Compound; Symmetry; Method; Result
AgLuSe2; P2_12_12_1; r²SCAN; "DOS effective mass of electrons m_de 1.09 m_e; electron effective mass in the lightest direction 0.38 m_e; maximum directional electron effective mass 2.07 m_e; vertical energy gap from the conduction band edge to the next band up 0.05 eV; m*_DOS,h 0.63 m_e; lowest hole effective mass in any crystal direction 0.45 m_e"
pyrite-type CdS2; Pa-3; r²SCAN; electron band mass 0.64 m_e
CoRuBe2; Fm-3m; r²SCAN; heat of formation -0.18 eV atom⁻¹
NaIrSeS; P3m1; HSE06; theoretical band gap E_g 2.00 eV
BaGaSi; P-6m2; rev-vdW-DF2; cell volume per atom 26.5 Å3/atom
Na3BiTe4; I-43m; r²SCAN+rVV10; theoretical band gap E_g 0.00 eV
Sc2ZrIn; P4/mmm; r²SCAN; heat of formation -0.32 eV atom⁻¹
Pd2CdZn; P4/mmm; PBEsol; "phonon contribution to the resistivity at T = 300 K along the best-conducting axis 3.45 micro-ohm cm; resistivity anisotropy ρ_max/ρ_min 1.85; phonon-limited electrical resistivity at 77 K from the Ziman formula 0.96 micro-ohm cm; temperature coefficient of resistivity (TCR) due to electron-phonon scattering at 300 K 0.35 % per K; Drude relaxation time at 300 K 25.1 fs; ħω_p (PBEsol) 6.26 eV"